Relaxed structures from a DFT study of a neutral Sn atom on C's site in H-covered diamond(110)

They can include metastable forms and reference structures, such as a clean host or a free molecule. Learned potentials proposed many of the starting structures, and made any amorphous part.

A slab (C191H48Sn), relaxed in r2SCAN+rVV10 with the first 48 atoms held:
240
Lattice="10.0618 0 0 0 10.6722 0 0 0 22.5" pbc="T T F"
H 0 0.266 6
H 2.515 0.266 6
H 5.031 0.266 6
H 7.546 0.266 6
H 1.258 2.402 6
H 3.773 2.402 6
H 6.289 2.402 6
H 8.804 2.402 6
H 0 3.823 6
H 2.515 3.823 6
H 5.031 3.823 6
H 7.546 3.823 6
H 1.258 5.96 6
H 3.773 5.96 6
H 6.289 5.96 6
H 8.804 5.96 6
H 0 7.381 6
H 2.515 7.381 6
H 5.031 7.381 6
H 7.546 7.381 6
H 1.258 9.517 6
H 3.773 9.517 6
H 6.289 9.517 6
H 8.804 9.517 6
C 0 0.889 6.882
C 2.515 0.889 6.882
C 5.031 0.889 6.882
C 7.546 0.889 6.882
C 1.258 1.779 6.882
C 3.773 1.779 6.882
C 6.289 1.779 6.882
C 8.804 1.779 6.882
C 0 4.447 6.882
C 2.515 4.447 6.882
C 5.031 4.447 6.882
C 7.546 4.447 6.882
C 1.258 5.336 6.882
C 3.773 5.336 6.882
C 6.289 5.336 6.882
C 8.804 5.336 6.882
C 0 8.004 6.882
C 2.515 8.004 6.882
C 5.031 8.004 6.882
C 7.546 8.004 6.882
C 1.258 8.893 6.882
C 3.773 8.893 6.882
C 6.289 8.893 6.882
C 8.804 8.893 6.882
C 1.253 2.665 8.133
C 3.762 2.665 8.134
C 6.3 2.665 8.134
C 8.808 2.665 8.133
C 0 3.554 8.133
C 2.51 3.553 8.132
C 5.031 3.573 8.082
C 7.552 3.553 8.132
C 1.255 6.229 8.131
C 8.807 6.229 8.131
C 3.742 6.267 8.114
C 6.32 6.267 8.114
C 0 7.111 8.133
C 2.503 7.131 8.122
C 5.031 7.128 8.129
C 7.559 7.131 8.122
C 1.251 9.771 8.126
C 3.77 9.777 8.132
C 6.292 9.777 8.132
C 8.811 9.771 8.126
C 2.499 10.647 8.121
C 7.563 10.647 8.121
C 0 10.662 8.129
C 5.031 10.664 8.133
C 5.031 4.637 9.148
C 2.487 0.839 9.372
C 7.575 0.839 9.372
C 0 0.876 9.395
C 5.031 0.867 9.404
C 3.715 1.714 9.384
C 6.347 1.714 9.384
C 1.245 1.765 9.394
C 8.817 1.765 9.394
C 0 4.444 9.4
C 2.508 4.443 9.394
C 7.554 4.443 9.394
C 1.256 5.335 9.4
C 8.806 5.335 9.4
C 3.752 5.393 9.35
C 6.31 5.393 9.35
C 0 7.995 9.401
C 2.511 8.005 9.401
C 5.031 8.007 9.402
C 7.551 8.005 9.401
C 1.253 8.886 9.401
C 3.771 8.891 9.402
C 6.291 8.891 9.402
C 8.809 8.886 9.401
C 3.505 2.464 10.671
C 6.557 2.464 10.671
C 1.214 2.664 10.669
C 8.848 2.664 10.669
C 0 3.549 10.668
C 2.444 3.525 10.671
C 7.618 3.525 10.671
Sn 5.031 3.563 10.693
C 1.259 6.22 10.67
C 3.774 6.24 10.676
C 6.287 6.24 10.676
C 8.803 6.22 10.67
C 0 7.107 10.669
C 2.513 7.116 10.672
C 5.031 7.123 10.673
C 7.549 7.116 10.672
C 1.251 9.768 10.669
C 3.769 9.772 10.67
C 6.293 9.772 10.67
C 8.811 9.768 10.669
C 2.503 10.647 10.669
C 7.559 10.647 10.669
C 0 10.663 10.668
C 5.031 10.657 10.669
C 0 0.876 11.941
C 5.031 0.868 11.934
C 1.245 1.765 11.943
C 8.817 1.765 11.943
C 0 4.444 11.937
C 1.257 5.335 11.94
C 8.805 5.335 11.94
C 0 7.994 11.937
C 2.51 8.005 11.942
C 5.031 8.008 11.942
C 7.551 8.005 11.942
C 1.252 8.885 11.938
C 3.77 8.89 11.938
C 6.291 8.89 11.938
C 8.81 8.885 11.938
C 2.486 0.839 11.968
C 7.576 0.839 11.968
C 3.715 1.715 11.959
C 6.347 1.715 11.959
C 2.508 4.444 11.951
C 7.554 4.444 11.951
C 3.751 5.395 12.007
C 6.311 5.395 12.007
C 5.031 4.641 12.236
C 1.253 2.662 13.202
C 3.762 2.667 13.217
C 6.3 2.667 13.217
C 8.809 2.662 13.202
C 0 3.556 13.2
C 2.51 3.556 13.21
C 7.552 3.556 13.21
C 1.255 6.227 13.206
C 8.807 6.227 13.206
C 3.742 6.27 13.241
C 6.32 6.27 13.241
C 0 7.111 13.204
C 2.5 7.138 13.224
C 5.031 7.135 13.219
C 7.562 7.138 13.224
C 1.248 9.765 13.211
C 3.769 9.775 13.204
C 6.293 9.775 13.204
C 8.814 9.765 13.211
C 2.496 10.645 13.215
C 7.565 10.645 13.215
C 0 10.661 13.204
C 5.031 10.665 13.2
C 5.031 3.585 13.304
C 0 0.888 14.464
C 2.509 0.885 14.469
C 5.031 0.891 14.463
C 7.552 0.885 14.469
C 1.255 1.772 14.464
C 3.769 1.772 14.471
C 6.292 1.772 14.471
C 8.807 1.772 14.464
C 0 4.448 14.465
C 2.512 4.45 14.478
C 7.55 4.45 14.478
C 1.256 5.333 14.469
C 3.765 5.343 14.503
C 6.297 5.343 14.503
C 8.806 5.333 14.469
C 0 8.001 14.474
C 2.504 8.019 14.48
C 5.031 8.016 14.477
C 7.558 8.019 14.48
C 1.248 8.889 14.477
C 3.77 8.894 14.472
C 6.292 8.894 14.472
C 8.814 8.889 14.477
C 5.031 4.45 14.561
C 1.254 2.682 15.697
C 3.767 2.676 15.717
C 6.295 2.676 15.717
C 8.808 2.682 15.697
C 0 3.536 15.695
C 2.511 3.534 15.706
C 7.551 3.534 15.706
C 1.256 6.242 15.703
C 8.806 6.242 15.703
C 3.766 6.257 15.725
C 6.296 6.257 15.725
C 0 7.091 15.703
C 2.507 7.106 15.712
C 5.031 7.107 15.713
C 7.555 7.106 15.712
C 1.252 9.804 15.704
C 3.772 9.806 15.7
C 6.29 9.806 15.7
C 8.81 9.804 15.704
C 0 10.659 15.701
C 2.511 10.654 15.703
C 5.031 10.657 15.697
C 7.551 10.654 15.703
C 5.031 3.529 15.772
H 0 0.589 16.613
H 2.508 0.578 16.618
H 5.031 0.587 16.609
H 7.553 0.578 16.618
H 1.25 2.084 16.612
H 3.741 2.066 16.622
H 6.321 2.066 16.622
H 8.812 2.084 16.612
H 0 4.133 16.611
H 2.506 4.129 16.623
H 7.556 4.129 16.623
H 1.257 5.642 16.617
H 8.804 5.642 16.617
H 3.768 5.666 16.646
H 6.294 5.666 16.646
H 0 7.691 16.618
H 2.492 7.704 16.627
H 5.031 7.71 16.624
H 7.569 7.704 16.627
H 1.248 9.209 16.621
H 3.774 9.208 16.615
H 6.288 9.208 16.615
H 8.813 9.209 16.621
H 5.031 4.077 16.721
